Calculations on LiCu2TaSe4 in P-42m with HSE06 hybrid DFT yield a computed band gap of 2.40 eV.
Calculations on C12Hf6KO6RbTi9 in P-31m, No. 162 with r2SCAN meta-GGA yield a bulk modulus of 162 GPa.
With r2SCAN+rVV10, we obtain for Ga3InSb4 in P-43m, No. 215 a formation energy of -0.19 eV/atom.
Calculations on a (121) slab of AlNdO3 in Imma, No. 74 with r2SCAN meta-GGA (remark: 4f levels left out) yield an ionization energy of 6.65 eV.
Calculations on Y8Th4Co5Al in Immm with r2SCAN meta-GGA yield a net magnetic moment of 0.00 μB/atom.
Calculations on BeO4Rb2Si in F-43m, No. 216 with QSGW with the vertex yield a band gap by QSGW with the vertex of 8.66 eV and a least direct gap by QSGW with the vertex of 8.68 eV.
Calculations on CrGe4Sc2Se12Zr in C2, No. 5 with r2SCAN+rVV10 yield a bulk modulus of 31 GPa.
Calculations on As2BeSn in Pna2_1, No. 33 with r2SCAN meta-GGA yield a shear modulus of 46 GPa and a Young's modulus of 113 GPa.
With r2SCAN meta-GGA, we obtain for Hf3Zn5 in R-3m, No. 166 a formation energy of -0.25 eV/atom.
Calculations on Fe11Ge12Mn9 in P-62m, No. 189 with r2SCAN meta-GGA yield a net magnetic moment of 1.74 μB/atom.
With r2SCAN+rVV10, we obtain for Ag2NiPt2 in R-3m, No. 166 (remark: the magnetic order is undecided) a net magnetic moment of 0.00 μB/atom.
Calculations on Al6NiO12Ti in P-1, No. 2 with r2SCAN meta-GGA yield a largest atomic moment of 1.62 μB, a magnetisation of 0.00 T and a lead of parallel spins over the best other order of -1 meV per magnetic atom.
With HSE06 hybrid DFT, we obtain for AgLa11Nb4O28 in P1, No. 1 a formation energy of -3.18 eV/atom.
Calculations on CaZr20Nb6N27 in R-3m with r2SCAN meta-GGA yield a volume of 11.8 Å³/atom.
Calculations on FFrO3U in Imma, No. 74 with r2SCAN+D4 yield a density of 6.39 g/cm³.
With r2SCAN meta-GGA, we obtain for Ta10C9 in C2/m a volume of 11.6 Å³/atom.